* wurtzite aluminum nitride, Zr–Zn defect pair (Zr<sub>Al</sub>–Zn<sub>Al</sub>), charge +1, spin 1/2, about Cs symmetry, nucleus: N with 4 Al at 1.89 to 1.90 Å, 2.92 Å from the atom with the most spin: DD-PBE0 on HSE06 geometries isotropic ¹⁴N hyperfine coupling a 2.57 MHz, axial ¹⁴N hyperfine coupling b (A∥ = a + 2b) 2.63 MHz, quadrupole coupling eQVzz/h of ¹⁴N 0.31 MHz, net spin on the atom (in its Voronoi cell) 0.046 electrons
* 4H-silicon carbide, Si–Si defect pair (Si<sub>C</sub>–Si<sub>C</sub>), 4H polytype, charge 0, Cs symmetry, local vibrational mode: the highest of 5, in a phonon gap: DFT (r2SCAN) (remark: its lab check passed, but had no case like this) harmonic wavenumber 690 cm-1, harmonic wavenumber (³⁰Si in place of ²⁸Si at the defect's Si) 686 cm-1
* hydroxylated wurtzite ZnO(0001), with 5.6 bridging OH per nm², surface O atom (bonded to H and 2 Zn; donating an H bond to O; 0.1 Å above the adsorbate-free surface's top heavy atom) beside intact adsorbed H2O, coverage 0.92 per nm²: r2SCAN ΔSCF on r2SCAN+rVV10 geometries (remark: the slab has an unscreened polarization field; the slab's own field lowers the top's lines by roughly 0.2 eV against the substrate's; a bond of the surface opens) core-level O 1s binding energy (from the vacuum level of the adsorbate-free surface, calibrated to one measured line) 533.82 eV, core-level O 1s binding-energy shift (relative to the substrate's own line) 0.54 eV, initial-state part of the O 1s shift (relative to the substrate's own line) -0.37 eV
* clean GaAs(110), F atom (bonded to Mo; one of 6 alike) of intact adsorbed MoF6, surface concentration Γ = 0.74 nm⁻²: r2SCAN+rVV10 bond length F-Mo 1.98 Å, height above the adsorbate-free surface's top heavy atom 0.7 Å
* bare Si(100), with buckled dimers (p(2×2)), one impact of a neutral 25 eV Ar atom, incident at 75° from the normal, on a line that passes 1.56 Å from Si at the top and 1.55 Å from Si 0.7 Å below the top, slab at 0 K, depths below the host's highest atom, negative above it: r2SCAN molecular dynamics (remark: one trajectory, not a mean) distance from the projectile to its nearest atom (at 1.2 fs) 3.85 Å, distance from the projectile to its nearest atom (at 7.1 fs) 3.78 Å, distance from the projectile to its nearest atom (at 13 fs) 3.83 Å, distance from the projectile to its nearest atom (at 18.9 fs) 3.98 Å, distance from the projectile to its nearest atom (at 24.8 fs) 4.00 Å, distance from the projectile to its nearest atom (at 30.7 fs) 3.41 Å
* Si<sub>0.5</sub>Ge<sub>0.5</sub>(100)(2×1) with two Cl per dimer (one on each atom), etch step (*Ge)GeCl3 + HCl(g) → *GeH + GeCl4(g) (HCl breaking the last Ge-Ge back bond; once the site has reacted with 2 Cl2), cleaving the 2.57 Å bond of the Ge initially bound to Cl (2.17, 2.17, 2.18 Å) and a second Ge (2.57 Å), 1.22 nm² slab cell: HSE06-D3(BJ)//r2SCAN+rVV10 (remark: not checked against measurements; includes the strain of a crowded layer; may include the relief of strain in an etched pit; one random arrangement of the alloy) reaction energy (from the separated reactants to the separated products) -1.37 eV, reaction energy (from the separated reactants to the adsorbed products, before desorption) -1.75 eV, desorption energy of the gaseous product 0.38 eV
* iron cluster (n = 2) on a monolayer WS<sub>2</sub> support, most stable configuration found, no reaction with the surface: HSE06+D3(BJ)//r2SCAN+rVV10 (remark: the same calculation in r2SCAN+rVV10 missed its lab check; rests on an intact structure that is metastable against reacting with the surface) binding energy per atom against isolated adatoms (positive if bound) 0.38 eV, energy to detach one atom as an isolated adatom 0.76 eV, binding energy per atom against free atoms (positive if bound) 1.16 eV
* amorphous In-Ga-Zn-O (In:Ga:Zn = 1:1:4), In atom (bonded to 5 O; 3.68 Å from the defect) at an O vacancy holding one H (charge -1; as H on metal; the missing O was bonded to 1 Ga and 2 Zn; nearest metals Ga at 1.6 Å, Zn at 1.7 Å, Zn at 2.3 Å, Zn at 3.1 Å and Zn at 3.2 Å): DFT (r2SCAN) (remark: such values missed their lab check, which had only other elements; a learned potential made the glass; metals trap two of the electrons, and in HSE06 such forms are almost never as stable as charge +1) quadrupole coupling C_Q of ¹¹⁵In -270 MHz, field-gradient asymmetry η 0.31
* ordered Hf<sub>0.5</sub>Zr<sub>0.5</sub>O<sub>2</sub> (No. 7), Au substituting for Hf, polar orthorhombic phase, Hf and Zr in alternate (001) planes, charge 0, spin 1/2, about C1 symmetry, nucleus: Hf with 7 O at 2.05 to 2.25 Å, 4.56 Å from the atom with the most spin: DD-PBE0 on HSE06 geometries net spin on the atom (in its Voronoi cell) 0.000 electrons
* β-gallium oxide, Ga–Mg defect pair (Ga<sub>i</sub>–Mg<sub>Ga</sub>), charge +1, spin 1/2, on the Ga site with 6 O at a mean 2.00 Å, about C1 symmetry, nucleus: Ga with 4 O at 1.82 to 2.21 Å and 1 Ga at 2.48 Å, part of the defect and with the most spin: hybrid DFT (HSE06) (remark: this charge is never the stable one) quadrupole coupling eQVzz/h of ⁶⁹Ga -20.4 MHz, field-gradient asymmetry η 0.78, net spin on the atom (in its Voronoi cell) 0.300 electrons, net s spin on the atom (in its PAW sphere) 0.117 electrons, net p spin on the atom (in its PAW sphere) 0.105 electrons, net d spin on the atom (in its PAW sphere) 0.024 electrons
* extra H atom at an interstitial site near the amorphous La<sub>2</sub>O<sub>3</sub>/amorphous SiO<sub>2</sub> interface, on the a-La<sub>2</sub>O<sub>3</sub> side, 4.0 Å from interface 1, bonds: 1 O at charge +2, 2 La at charge -1: HISS (remark: one site in one model; the H stays a proton, with its electrons on the stack's own atoms; not converged with the cell's size; a charge may be bound only by the small cell; its depth differs with its charge; the same calculation in HSE06 missed its lab check) effective correlation energy U (charge +1) 3.54 eV
* polar orthorhombic hafnium oxide (No. 29), N–N defect pair (N<sub>O</sub>–N<sub>O</sub>), charge +1, spin 1/2, on the O site with 3 Hf at a mean 2.10 Å and the O site with 3 Hf at a mean 2.10 Å, about C1 symmetry, nucleus: O with 4 Hf at 2.14 to 2.25 Å, 3.0 Å from the atom with the most spin: hybrid DFT (HSE06) (remark: the electron may be partly the host's own) isotropic ¹⁷O hyperfine coupling a -4.11 MHz, axial ¹⁷O hyperfine coupling b (A∥ = a + 2b) -1.25 MHz, quadrupole coupling eQVzz/h of ¹⁷O -1.19 MHz, field-gradient asymmetry η 0.45, net spin on the atom (in its Voronoi cell) 0.008 electrons, net s spin on the atom (in its PAW sphere) 0.001 electrons
* reactant complex of the gas-phase abstraction Ir(EtCp)(CO)2 + O → Ir(cyclo[C(CH2CH2)CHCHCHCH])(CO)2 + OH, triplet state: ωB97X-D3(BJ) entropy at 298 K and 1 bar relative to the separated reactants -117.2 J/(mol K), Ir-O distance (additional bond between the two reactants) 2.37 Å, Ir-O Mayer bond order (additional bond between the two reactants) 0.47, total Hirshfeld charge on the first reactant's atoms 0.29 e, net spin population on the first reactant's atoms 0.58
* aqueous reaction Si(NH<sub>2</sub>)<sub>3</sub>-NHSiH<sub>3</sub> + H<sub>3</sub>PO<sub>4</sub> + H<sub>3</sub>O⁺ (Si–N cleavage, silicon nitride cluster model), 3 more waters included explicitly, 1 mol dm⁻³ etchant with its components already associated, proceeds associatively: r2SCAN-D4/SMD//B3LYP-D4 (remark: this method missed its lab check) Gibbs energy of the reactant complex relative to the separated reactants (25 °C) -41.6 kJ/mol, Gibbs energy of the first transition state relative to the separated reactants (Si-O forms, 25 °C) -22.1 kJ/mol, Gibbs energy of the second transition state relative to the separated reactants (H transfer, 25 °C) -93.2 kJ/mol, Gibbs energy of the third transition state relative to the separated reactants (Si-O forms, 25 °C) -74.1 kJ/mol
* magnesium oxide (No. 225), Li–B defect pair (Li<sub>Mg</sub>–B<sub>Mg</sub>), charge -1, spin 1/2, about Cs symmetry, nucleus: Mg with 6 O at 2.04 to 2.14 Å and 1 B at 2.51 Å, 2.51 Å from the atom with the most spin, mean of 2 alike: PBEsol on HSE06 geometries quadrupole coupling eQVzz/h of ²⁵Mg -1.28 MHz, net spin on the atom (in its Voronoi cell) 0.009 electrons
* an N dangling bond (backed by two Si) near the interface of Si3N4 on the polar faces of Al0.25Ga0.75N, 2.7 Å into the amorphous Si3N4 from interface 1, the metal face, (0001), of Al0.25Ga0.75N against Si3N4, total charge +1, reaction: among the atoms of N-H + H on an anion, a step that breaks Al-H, N-H and N-H and forms H-H and N-H: HISS (remark: one path at one site in one model; not checked against measurements) reaction energy (final less initial state) 0.09 eV
* hafnium (No. 194), K impurity: optB86b-vdW on r2SCAN geometries (remark: the same calculation in r2SCAN missed its lab check on differences between solutes) equilibrium activation energy of diffusion by vacancies, from its most stable site 2.92 eV
* interstitial Ti in amorphous HfAl<sub>2</sub>O<sub>5</sub>, average of the lowest-energy sites of the cells: DD-PBE0 on r2SCAN geometries (remark: not checked against measurements; a learned potential made the glass; an electronic state is unsure) transition level above valence band (+3/0) 5.34 eV
* interstitial C near the interface of SiO2 on the polar faces of 4H-SiC (model 3), 1.9 Å into the 4H-SiC from interface 1, the Si face, (0001), of 4H-SiC against SiO2, bonded to 1 C + 2 Si at charge +2, bonded to 4 Si at charge -2: HISS (remark: one site in one model; shallow levels aren't counted; the defect moves or rebonds away from this site; its depth differs with its charge) stable charge with the Fermi level at the VBM of 4H-SiC 2 e, stable charge with the Fermi level at the CBM of 4H-SiC -2 e
* bare Co(0001) substrate, ordered monolayer of the alkyne C8H6 (R-C≡CH → RCC* + ½ H2, R = phenyl), surface density 3.81 molecules per nm², 2 in each cell: BEEF-vdW on rev-vdW-DF2 geometries (remark: not checked against measurements) reaction energy per molecule (from the uncoated surface and the gas, negative if favourable) -1.60 eV, work function of the uncoated surface 5.14 eV
* MgF<sub>2</sub>(110), ligand transfer F* + SiCl(CH3)3 → Cl* + SiF(CH3)3, which hands Cl to a top Mg atom (originally bonded to 5 F), A = 1.58 nm² per surface cell: rev-vdW-DF2//r2SCAN+rVV10 (remark: not checked against measurements) energy of the most strongly bound state found (relative to the separated reactants) -1.15 eV
* monoclinic zirconia, Pt substituting for Zr, spin magnetic moments of 0 and 1 μB in charge states -2 and -3, respectively: DFT (r2SCAN) (remark: one charge is never the lowest (negative U); one charge would lose its carrier to a band; such values missed their lab check) relaxation energy (charge -2, from the geometry of charge -3) 1.45 eV, Huang Rhys factor (charge -2, from the geometry of charge -3) 29, effective phonon energy (charge -2, along the -2/-3 configuration coordinate) 45 meV, effective phonon energy (charge -3, along the -2/-3 configuration coordinate) 34 meV
* 4H-SiC (P63mc) with Mn on 2.78% of the Si sites (1.3×10²¹ cm⁻³), periodic array of neutral dopants, site beside 4 C (quasi-cubic), at the undoped r2SCAN lattice, site symmetry 3m, no spin-orbit coupling: HSE06 on r2SCAN geometries (remark: not checked against measurements; another form is close in energy, and other methods may prefer it) theoretical mean energy of the lowest majority-spin impurity band in the gap (above the valence band edge) 1.14 eV, theoretical bottom of the lowest majority-spin impurity band in the gap (above the valence band edge) 0.88 eV, theoretical top of the lowest majority-spin impurity band in the gap (above the valence band edge) 1.86 eV, filling of the lowest majority-spin impurity band in the gap 75 %, share on Mn of the lowest majority-spin impurity band in the gap 42 %, share on Mn's neighbors of the lowest majority-spin impurity band in the gap 30 %
* N_O defect near the interface between amorphous Al<sub>2</sub>O<sub>3</sub> and the amorphous InGa<sub>3</sub>Zn<sub>2</sub>O<sub>8</sub> beneath it, site in the amorphous InGa<sub>3</sub>Zn<sub>2</sub>O<sub>8</sub> film, 2.5 Å off interface 1, bonds to 2 gallium and 2 zinc: HISS (remark: one site in one model; shallow levels aren't counted; includes a wider rearrangement of the stack; a more oxidized form may be more stable) stable charge with the Fermi level at the VBM of amorphous InGa3Zn2O8 5 e, stable charge with the Fermi level at the CBM of amorphous InGa3Zn2O8 -1 e